crystal  functional  remark  result
Sb$_{2}$Te$_{3}$(0001)/CuPN$_{2}$(100)  r2SCAN+rVV10 with HSE06 band edges  -  valence offset (film less substrate) 1.04 eV; conduction offset (film less substrate) -2.03 eV
KNO$_{3}$(11$\bar{2}$0) with a Hf(0001) overlayer  r2SCAN+rVV10  this method failed a lab check: work of separation  work of separation 6.37 J/m²
LaRhO$_{3}$(100) with a SiC(110) (F$\bar{4}$3m) overlayer  r2SCAN+rVV10  -  work of separation 4.09 J/m²; shortest distance across 1.64 Å; interface dipole 1.07 eV
RuAs$_{2}$(010) with a VRh$_{3}$(111) overlayer  r2SCAN+rVV10  -  shortest distance across 2.27 Å; interface dipole 0.238 eV